DFT results

- orthorhombic In2W3O12, (100) face: r2SCAN E_vac − E_VBM 8.3 eV
- Ba2TiOF6 (Cc, #9), (010) face: r2SCAN+U+rVV10 E_vac − E_VBM 7.5 eV
- CuScS2 (R-3m, #166), (0001) face: r2SCAN E_vac − E_VBM 5.2 eV
- CaY2Te4 (P2/m, #10), (111) face: r2SCAN E_vac − E_VBM 5.2 eV
- double perovskite Ca2MgIrO6, (010) face: r2SCAN E_vac − E_VBM 5.6 eV
- skutterudite Sn3Ir2Se3 (R-3), (0001) surface: r2SCAN E_vac − E_VBM 5.4 eV
- tetragonal AgGaS2, (110) face: r2SCAN+rVV10 E_vac − E_VBM 6.3 eV
- Sc2O2Se (P63/mmc, #194), (10-10) face: r2SCAN E_vac − E_VBM 5.3 eV